Computed values

DFT (r2SCAN) predicts that Ru replacing Ni at the coincidence interface of NiAl(110) with O-terminated α-quartz SiO2(0001) (area per solute 1.74 nm², supercell with 15:8 surface cells, rotation angle 30°, in-plane strains in SiO2 of 2.9% and 0.8%) (remark: not checked against measurements; an idealized interface, with no sites tried inside the SiO2; the partner has distorted) has a lowest segregation energy, referenced to a substitutional site in bulk NiAl (negative values favour segregation) of -0.35 eV.
DFT (PBEsol) predicts that Ti substituting for Al at the coincidence interface of NiAl(110) with Si-terminated 3C-SiC(111) (one solute atom per 1.16 nm², matched at 10:14 surface cells, rotated by 10.9°, SiC strained by 1.4% and -0.6%) (remark: not checked against measurements; an idealized interface, with no sites tried inside the SiC) has a lowest segregation energy, referenced to a substitutional site in bulk NiAl (negative values favour segregation) of -0.45 eV.